Computed values

- Y3Na3Se5S (Cm): rVV10 (remark: doubtful: it includes the strain energy of another functional's geometry) energy of mixing from NaYS2 and NaYSe2 in the R-3m structure 3.286 meV/atom